Compound & Case & Functional & Remark & Result \\
\hline
reaction of Al(CH3)3 with SiH2Cl2 to form Al(SiHCl2)(CH3)2 and CH4 in the gas phase & - & r²SCAN-D4//ωB97X-D3(BJ) & not checked against measurements & ΔH_r(T = 298 K) -9.9 kJ/mol \\
gas-phase reaction WF5 + NH3 → WF4(NH2) + HF & - & CCSD(T)//PBE0-D3(BJ) & not checked against measurements & 298 K reaction enthalpy -28.3 kJ/mol \\
gas-phase reaction AlH2Br → AlHBr + H & - & rev-vdW-DF2//PBE0-D3(BJ) & not checked against measurements & ΔH_r(T = 298 K) 336.5 kJ/mol \\
gas-phase reaction Rh(thd)3 + H2 → RhH(thd)2 + Hthd & thd: 2,2,6,6-tetramethyl-3,5-heptanedionato & ωB97M-V//PBE0-D3(BJ) & not checked against measurements & 298 K reaction enthalpy 77.8 kJ/mol; reaction Gibbs free energy at 298 K and 1 bar 47 kJ/mol; reaction Gibbs free energy at 500 K and 1 bar 24 kJ/mol; reaction Gibbs free energy at 700 K and 1 bar 3 kJ/mol \\
gas-phase abstraction Ir(EtCp)(cod) + H → Ir(cyclo[CH2CH2CHCHCH2CHCHCH])(EtCp) + H2 & cod: 1,5-cyclooctadiene & ωB97M-V//ωB97X-D3(BJ) & this method missed its lab check on transition metals' reaction enthalpies & ΔH_r(T = 298 K) -47.1 kJ/mol; reaction Gibbs free energy (T = 100 °C, p = 1 bar) -56.9 kJ/mol; reaction Gibbs free energy (T = 200 °C, p = 1 bar) -60.0 kJ/mol; reaction Gibbs free energy (T = 300 °C, p = 1 bar) -63.2 kJ/mol; reaction Gibbs free energy (T = 400 °C, p = 1 bar) -66.5 kJ/mol \\
gas-phase protolysis Ir(acac)(cod) + CH3OH → Ir(CH3O)(cod) + Hacac & Hacac: acetylacetone (enol), acac: acetylacetonate, cod: 1,5-cyclooctadiene & ωB97M-V//ωB97X-D3(BJ) & this method missed its lab check on transition metals' reaction enthalpies & ΔH_r(T = 298 K) 152.7 kJ/mol; reaction Gibbs free energy (T = 100 °C, p = 1 bar) 139.5 kJ/mol; reaction Gibbs free energy (T = 200 °C, p = 1 bar) 135.8 kJ/mol; reaction Gibbs free energy (T = 300 °C, p = 1 bar) 132.2 kJ/mol; reaction Gibbs free energy (T = 400 °C, p = 1 bar) 128.5 kJ/mol \\
gas-phase reaction Ru(tmm)(CO)3 → Ru(CO)3 + tmm & tmm: trimethylenemethane & r²SCAN+rVV10//PBE0-D3(BJ) & not checked against measurements; a species has a lower, rearranged form & ΔH_r(T = 298 K) 411.7 kJ/mol \\
reaction of SiH2Cl2 with Si2Cl6 to form SiH2ClSiCl3 and SiCl4 in the gas phase & - & CCSD(T)//ωB97X-D3(BJ) & not checked against measurements & ΔH_r(T = 298 K) 6.4 kJ/mol \\
gas-phase reaction Ru(EtCp)(dmpd) → Ru(dmpd) + EtCp & dmpd: 2,4-dimethylpentadienyl & rev-vdW-DF2//PBE0-D3(BJ) & not checked against measurements & ΔH_r(T = 298 K) 495.6 kJ/mol \\
the gas-phase protolysis Ir(MeCp)(chd) + HCOOH → Ir(HCOO)(chd) + MeCpH & MeCpH: 1-methylcyclopentadiene, chd: 1,3-cyclohexadiene & PW6B95-D3(BJ)//ωB97X-D3(BJ) & the same calculation in ωB97M-V missed its lab check on transition metals' reaction enthalpies & ΔH_r(T = 298 K) 121.5 kJ/mol \\
AlH(CH3)2 + CH3 → Al(CH3)2 + CH4 (abstraction, gas phase) & - & PBE0-D3(BJ)//ωB97X-D3(BJ) & - & ΔH_r(T = 298 K) -90.1 kJ/mol \\
gas-phase reaction SiCl3(OtBu) → SiCl3(OH) + Me2C=CH2 & - & r²SCAN-D4//PBE0-D3(BJ) & not checked against measurements & 298 K reaction enthalpy 66.5 kJ/mol \\
gas-phase reaction Al(C2H5)2(dmap) → AlH(C2H5)(dmap) + C2H4 & dmap: 1-dimethylamino-2-propoxide & ωB97M-V//PBE0-D3(BJ) & this method missed its lab check & ΔH_r(T = 298 K) 119.6 kJ/mol \\
gas-phase reaction Al(C2H5)F2 → AlF2 + C2H5 & - & ωB97M(2)//PBE0-D3(BJ) & not checked against measurements & ΔH_r(T = 298 K) 330.2 kJ/mol \\
gas-phase reaction cyclo[C(CH3)(SiI3)CHCHCHCH] → MeCp + SiI3 & - & optB88-vdW//PBE0-D3(BJ) & not checked against measurements & ΔH_r(T = 298 K) 230.2 kJ/mol \\
reaction of CuCl with SiHCl3 to form Cu(SiCl3) and HCl in the gas phase & - & PBE0-D3(BJ)//ωB97X-D3(BJ) & not checked against measurements & ΔH_r(T = 298 K) 41.9 kJ/mol \\
gas-phase reaction Cu(hfac)(vtms) → Cu(vtms) + hfac & hfac: hexafluoroacetylacetonate, vtms: vinyltrimethylsilane, SiC5H12 & ωB97M-V//PBE0-D3(BJ) & not checked against measurements & ΔH_r(T = 298 K) 499.0 kJ/mol \\
the gas-phase reaction CH3CHNC(CH3)NC(CH2)CH3 → CH3CHNC(CH3)NH + CH2CCH2 & - & CCSD(T)//PBE0-D3(BJ) & not checked against measurements & ΔH_r(T = 298 K) 136.7 kJ/mol \\
gas-phase ligand-exchange reaction RuCl2(CO)3 + AlH3 → RuHCl(CO)3 + AlH2Cl & - & PW6B95-D3(BJ)//ωB97X-D3(BJ) & not checked against measurements & ΔH_r(T = 298 K) -147.3 kJ/mol \\
Ta((CH3)3CN)(N(CH3)2)3 + H2O → Ta((CH3)3CNH)(N(CH3)2)3(OH) addition channel in the gas phase & - & PBE0-D3(BJ)//ωB97X-D3(BJ) & not checked against measurements & ΔH_r(T = 298 K) -85.8 kJ/mol \\
the gas-phase ligand exchange NbCl5 + BH3 → NbHCl4 + BH2Cl & - & ωB97M-V//ωB97X-D3(BJ) & not checked against measurements & ΔH_r(T = 298 K) -5.2 kJ/mol; reaction Gibbs free energy (T = 100 °C, p = 1 bar) -16.0 kJ/mol; reaction Gibbs free energy (T = 200 °C, p = 1 bar) -18.9 kJ/mol; reaction Gibbs free energy (T = 300 °C, p = 1 bar) -21.9 kJ/mol; reaction Gibbs free energy (T = 400 °C, p = 1 bar) -24.8 kJ/mol \\
gas-phase reaction RuO4 + Si(OH)(CH3)(OSiH3)2 → RuO3(OSi(CH3)(OSiH3)2)(OH) & second reactant: a molecular model of a silanol beside a methyl; surface modeled: a low-k organosilicate & r²SCAN-D4//ωB97X-D3(BJ) & not checked against measurements; a species has a lower, rearranged form & ΔH_r(T = 298 K) 79.7 kJ/mol \\
gas-phase reaction Mo(NtBu)2(NMe2)2 → Mo(NtBu)2H(NMe2) + MeN=CH2 & - & ωB97M(2)//PBE0-D3(BJ) & not checked against measurements & 298 K reaction enthalpy 149.7 kJ/mol \\
gas-phase reaction Al(CH3)2Cl → Al(CH2)Cl + CH4 & - & ωB97M-V//PBE0-D3(BJ) & not checked against measurements & ΔH_r(T = 298 K) 296.4 kJ/mol \\
the gas-phase reaction Al(N(CH3)2)2(EtCp) → Al(N(CH3)2)2 + EtCp & - & ωB97M-V//PBE0-D3(BJ) & not checked against measurements & ΔH_r(T = 298 K) 332.4 kJ/mol \\
gas-phase abstraction pathway from GeCl4 + H to GeCl3 + HCl & - & PW6B95-D3(BJ)//ωB97X-D3(BJ) & - & ΔH_r(T = 298 K) -55.9 kJ/mol \\
MoO2(N(CH3)2)F + SiH3F channel of the bimolecular gas-phase MoO2F2 + SiH3N(CH3)2 reaction & - & ωB97M-V//ωB97X-D3(BJ) & not checked against measurements & ΔH_r(T = 298 K) -59.8 kJ/mol; reaction Gibbs free energy (T = 100 °C, p = 1 bar) -55.4 kJ/mol; reaction Gibbs free energy (T = 200 °C, p = 1 bar) -53.9 kJ/mol; reaction Gibbs free energy (T = 300 °C, p = 1 bar) -52.3 kJ/mol; reaction Gibbs free energy (T = 400 °C, p = 1 bar) -50.7 kJ/mol \\
gas-phase reaction RuH2(PF3)4 → RuH(PF3)4 + H & - & ωB97M-V//PBE0-D3(BJ) & not checked against measurements & ΔH_r(T = 298 K) 321.9 kJ/mol \\
the gas-phase reaction Mo(OMe)4 → MoH(OMe)3 + HCHO & - & ωB97M-V//PBE0-D3(BJ) & not checked against measurements; a ground state's spin is unsure & 298 K reaction enthalpy 139.5 kJ/mol; reaction Gibbs free energy at 298 K and 1 bar 81 kJ/mol; reaction Gibbs free energy at 500 K and 1 bar 40 kJ/mol; reaction Gibbs free energy at 700 K and 1 bar -2 kJ/mol \\
gas-phase reaction V(NMe2)4 + NH3 → V(NH2)(NMe2)3 + HNMe2 & - & r²SCAN-D4//PBE0-D3(BJ) & not checked against measurements & 298 K reaction enthalpy 20.3 kJ/mol \\
gas-phase reaction Al(NEtMe)3 → AlH(NEtMe)2 + MeN=CHMe & - & CCSD(T)//PBE0-D3(BJ) & not checked against measurements & 298 K reaction enthalpy 143.3 kJ/mol \\
gas-phase reaction Sn(hmds)2 + HF → SnF(hmds) + SiMe3(NHSiMe3) & hmds: bis(trimethylsilyl)amido & r²SCAN-D4//PBE0-D3(BJ) & not checked against measurements & 298 K reaction enthalpy -88.0 kJ/mol \\